Computed values

Q: What does OFR2 give for rhombohedral CrNbTaTiW4 in R-3m, #166 (R-3m ordering, 0% unlike pairs) (remark: doubtful: it includes the strain energy of another functional's geometry)?
A: The formation energy from the elements is 0.0 eV/atom.

Task: estimate the N12 result for monoclinic As7BiTe12 in Pm, #6 (remark: doubtful: it includes the strain energy of another functional's geometry).
Answer: formation energy from the elements 0.0 eV/atom

Q: What does HSE06 give for InSbSe2 in C2/m?
A: The formation energy from the elements is -0.4 eV/atom.

Q: What does PBEsol give for ZrScGa4 in P6/mmm?
A: The formation energy from the elements is -0.6 eV/atom.

Q: What does HSE06 give for Sr2MgBi2 in Cmc21 (remark: doubtful: it includes the strain energy of another functional's geometry)?
A: The formation energy from the elements is -0.9 eV/atom.

Task: estimate the r2SCAN result for cubic PuSn in Fm-3m, #225 (remark: not the ground state).
Answer: formation energy from the elements -0.2 eV/atom

Task: estimate the r2SCAN result for Ga2InB2As5 in Imm2.
Answer: formation energy from the elements -0.1 eV/atom

Task: estimate the PET-OMAD-S (machine-learned potential) result for tetragonal ordered Ge0.5Si2.5N4 in I-4, #82.
Answer: formation energy from the elements -1.0 eV/atom

Task: estimate the RPA@r2SCAN result for NiAs-type IrSn in P6_3/mmc, #194.
Answer: formation energy from the elements -0.3 eV/atom

Task: estimate the rVV10 result for Au3Ag6In2 in C2/m (remark: doubtful: it includes the strain energy of another functional's geometry).
Answer: formation energy from the elements -0.1 eV/atom

Task: estimate the PBEsol result for orthorhombic BNb in Pnma, #62.
Answer: formation energy from the elements -0.8 eV/atom

Task: estimate the PET-OMat-S (machine-learned potential) result for orthorhombic ordered Mg0.6Hg0.4S0.8Te0.2 in Imm2, #44.
Answer: formation energy from the elements -0.8 eV/atom

Q: What does HSE06 give for hexagonal ordered Ba0.5Sr0.5Si2 in P6/mmm, #191 (remark: doubtful: it includes the strain energy of another functional's geometry)?
A: The formation energy from the elements is -0.3 eV/atom.

Task: estimate the HSE06 result for tetragonal GeTi2 in I4/mcm, #140.
Answer: formation energy from the elements -0.6 eV/atom

Q: What does PBEsol give for tetragonal Al2N7Sc2Y3 in I4/mmm, #139?
A: The formation energy from the elements is -1.6 eV/atom.

Q: What does SevenNet-0 (machine-learned potential) give for scrutinyite (O2Pb)?
A: The formation energy from the elements is -0.9 eV/atom.
In the lab, it shows a formation enthalpy of -63.2 kcal/mol, or -0.914 eV/atom (α, 298 K).

Q: What does MS2 give for Pb7Se3Te4 in R-3m (R-3m order with 14% unlike pairs) (remark: doubtful: it includes the strain energy of another functional's geometry)?
A: The formation energy from the elements is -0.4 eV/atom.

Task: estimate the RPA@r2SCAN result for tetragonal BiTe4Tl3 in I4/mmm, #139.
Answer: formation energy from the elements -0.2 eV/atom

Q: What does revTPSS give for cubic IrRu7 in Fm-3m, #225 (remark: doubtful: it includes the strain energy of another functional's geometry)?
A: The formation energy from the elements is 0.1 eV/atom.

Q: What does PET-OMat-S (machine-learned potential) give for orthorhombic Al2CoGaGeSc3Sn in Ima2, #46?
A: The formation energy from the elements is -0.6 eV/atom.

Q: What does HSE06 give for monoclinic Cd4GeHfO8 in C2/m, #12 (remark: doubtful: it includes the strain energy of another functional's geometry)?
A: The formation energy from the elements is -1.7 eV/atom.

Task: estimate the mBEEF result for orthorhombic C8H4Cr2Se8P2 in Cmce, #64 (remark: doubtful: it includes the strain energy of another functional's geometry).
Answer: formation energy from the elements 0.7 eV/atom

Task: estimate the MACE-MPA-0 (machine-learned potential) result for tetragonal Al5Ru2Ta in I4/mmm, #139.
Answer: formation energy from the elements -0.4 eV/atom

Q: What does PBEsol give for trigonal Be7CdS5Se3 in P3m1, #156?
A: The formation energy from the elements is -0.9 eV/atom.